First-principles data

amorphous silicon oxycarbide with 9% C and no H (modelled as Si42C10O64), one Cl2 molecule, at one cell's lowest site, centred 3.19 Å from the nearest atom of the undisturbed glass, closest contact Cl to O 3.22 Å by r2SCAN on r2SCAN+rVV10 geometries (remark: not checked against measurements; the glass is a bond-switching model; for the intact gas, which may also react with the glass) → energy of solution from the gas phase (negative if energetically favourable) -0.19 eV
interstitial Ca in organosilicate glass (SiCOH) where methyl groups number one-third of the Si atoms, charge +2, Fermi level at mid-gap, mean over cells' lowest sites by PBEsol on r2SCAN geometries (remark: not checked against measurements; the glass is a bond-switching model) → heat of solution relative to bulk Ca -1.23 eV, E_sol vs. isolated Ca atom -3.34 eV
HfN (space group Fm-3m), Ta_Hf by PBEsol on r2SCAN geometries (remark: not checked against measurements) → Ta impurity formation energy, referenced to bulk Ta and bulk Hf 1.60 eV
ZrO2 glass, one He atom, at one cell's lowest site, centred 2.38 Å from the nearest atom of the undisturbed glass, closest contact He to O 2.45 Å by PBE0-D3(BJ) on r2SCAN+rVV10 geometries (remark: not checked against measurements; a learned potential made the glass) → energy of solution from the gas phase (negative if energetically favourable) 0.16 eV
TaC (space group Fm-3m), Pt on Ta's site, rich limits set by the pure elements or spontaneous vacancies, ignoring other compounds by r2SCAN (remark: not checked against measurements) → E_sol(Pt), Ta-rich, μ_Pt = E_bulk(Pt) 4.53 eV, E_sol(Pt), C-rich, μ_Pt = E_bulk(Pt) 3.90 eV
interstitial Cu in amorphous As2Se3, charge 0, mean over cells' lowest sites by DD-PBE0 on r2SCAN geometries (remark: not checked against measurements; a learned potential made the glass; the guest binds to a flaw of the glass in some cells) → E_sol vs. isolated Cu atom -3.13 eV
Ru2Al3 (space group I4/mmm), one Cl atom captured by the Al monovacancy, the lowest of the inequivalent Al sites, Cl next to 4 Ru and 5 Al, including the vacancy's formation, Cl taken from Cl2 gas, removed Al referred to the pure element by RPBE on rescaled r2SCAN geometries (remark: not checked against measurements) → E_sol (no ZPE) 3.05 eV, solution energy E_sol with r²SCAN ZPE 3.09 eV
amorphous SiOCN with 11% H (modelled as Si40O40N18C10H14), one Ar atom, at one cell's lowest site, centred 2.91 Å from the nearest atom of the undisturbed glass, closest contact Ar to H 2.90 Å by PBE0-D3(BJ) on r2SCAN+rVV10 geometries (remark: not checked against measurements; the glass is a bond-switching model) → energy of solution from the gas phase (negative if energetically favourable) -0.27 eV
TiAlN2 (space group I41/amd), Na_Ti, an ordered alloy by PBEsol on r2SCAN geometries (remark: not checked against measurements) → Na impurity formation energy, referenced to bulk Na and bulk Ti 3.15 eV
MoSi2 (space group I4/mmm), Zn_Mo, rich limits set by the pure elements or spontaneous vacancies, ignoring other compounds by PBEsol on r2SCAN geometries (remark: not checked against measurements; may not be converged with the cell's size) → E_sol(Zn), Mo-rich, μ_Zn = E_bulk(Zn) 3.85 eV, E_sol(Zn), Si-rich, μ_Zn = E_bulk(Zn) 2.05 eV
Ti5Si3 (space group P63/mcm), Zn_Ti, the lowest of the inequivalent sites by RPBE on r2SCAN geometries (remark: not checked against measurements) → Zn impurity formation energy, referenced to bulk Zn and bulk Ti 1.74 eV
Al3Sc (space group Pm-3m), one He atom captured by the Al monovacancy, He next to 8 Al and 4 Sc, including the vacancy's formation, He taken from He gas, removed Al referred to the pure element by r2SCAN (remark: not checked against measurements) → E_sol (no ZPE) 2.87 eV, solution energy E_sol including zero-point energy 2.93 eV
interstitial Mg in amorphous SiO2, charge 0, mean over cells' lowest sites by r2SCAN (remark: not checked against measurements; a learned potential made the glass) → heat of solution relative to bulk Mg 0.44 eV, E_sol vs. isolated Mg atom -1.27 eV
TaN (space group P-6m2), O_i, most stable site, O next to 3 Ta and 6 N, O taken from O2 gas by r2SCAN (remark: not checked against measurements) → E_sol (no ZPE) 0.11 eV, solution energy E_sol including zero-point energy 0.20 eV
amorphous AlN, one H2O molecule, at one cell's lowest site, centred 2.11 Å from the nearest atom of the undisturbed glass, closest contact H to N 1.39 Å by r2SCAN+rVV10 (remark: not checked against measurements; a learned potential made the glass; for the intact gas, which may also react with the glass) → energy of solution from the gas phase (negative if energetically favourable) 0.69 eV, zero-point energy (ZPE) contribution to the energy of solution 0.06 eV
added Ru atom in a-SiBCN (8% H), charge +4, Fermi level at mid-gap, mean over cells' lowest sites by HSE06 on r2SCAN geometries (remark: not checked against measurements; the glass is a bond-switching model; the guest binds to a flaw of the glass in some cells; the glass settled further in some cells; charge or spin leaves the guest in some cells; this method may prefer other sites) → E_sol vs. isolated Ru atom 0.01 eV
interstitial Si in amorphous Ta50N32O18, relaxed from the largest voids, mean over sites by r2SCAN (remark: not checked against measurements; a learned potential made the glass; the glass settled further at some sites) → heat of solution relative to bulk Si 0.55 eV
Ir (space group Fm-3m), Hf_Ir by PBEsol on r2SCAN geometries (remark: not checked against measurements) → heat of solution of Hf from bulk hafnium -2.46 eV
an extra Sb atom in fluorosilicate glass (SiOF) with 7% F, charge -1, Fermi level at mid-gap, mean over cells' lowest sites by r2SCAN (remark: not checked against measurements; the glass is a bond-switching model) → heat of solution relative to bulk Sb 4.87 eV, E_sol vs. isolated Sb atom 2.33 eV
interstitial Bi atom in fluorinated silicate glass (SiOF) containing 7% F, charge -1, Fermi level at mid-gap, mean over cells' lowest sites by DD-PBE0 on r2SCAN geometries (remark: not checked against measurements; the glass is a bond-switching model) → E_sol vs. isolated Bi atom 3.94 eV
interstitial Ir in amorphous HfSiO4, charge -1, Fermi level at mid-gap, mean over cells' lowest sites by PBEsol on r2SCAN geometries (remark: not checked against measurements; a learned potential made the glass) → heat of solution relative to bulk Ir 4.06 eV, E_sol vs. isolated Ir atom -4.31 eV
interstitial Pd in amorphous Ta2N, relaxed from the largest voids, mean over sites by r2SCAN (remark: not checked against measurements; a learned potential made the glass; the glass settled further at some sites) → heat of solution relative to bulk Pd -0.43 eV
amorphous Ta2O5, one N2 molecule, at one cell's lowest site, centred 2.61 Å from the nearest atom of the undisturbed glass, closest contact N to O 2.59 Å by rev-vdW-DF2 on r2SCAN+rVV10 geometries (remark: not checked against measurements; a learned potential made the glass) → energy of solution from the gas phase (negative if energetically favourable) 0.07 eV
an extra Ru atom in porous organosilicate glass (SiCOH) with two methyl groups to three Si, charge +2, Fermi level at mid-gap, mean over cells' lowest sites by DD-PBE0 on r2SCAN geometries (remark: not checked against measurements; the glass is a bond-switching model) → E_sol vs. isolated Ru atom -0.14 eV